DFT results

Crystal & System & Theory & Remark & Quadrupole coupling C_Q of ⁷¹Ga [MHz] & Field-gradient asymmetry η \\
\hline
low-density a-InGaZnO$_{4}$ (ρ = 4.75 g/cm³) & Ga atom (bonded to 4 O at 1.78 to 1.89 Å), defect-free, quenched sample 6 & r²SCAN & such values missed their lab check; a learned potential made the glass & -18.7 & 0.21 \\